Calculated properties

When neutral interstitial Pt in Pd8Pt4Ba (space group C2/m) (26-atom cell) is calculated with r2SCAN meta-GGA, the N(E) within ~0.4 eV of EF is 1.064 states/eV per atom.
When TaNb3Co8Al4 (space group Pm-3m) is calculated with LAK, the N(E) within ~0.4 eV of EF is 0.233 states/eV per atom, the spin polarization near the Fermi level is 87.45 % and the maximum local spin moment is 1.278 Bohr magnetons.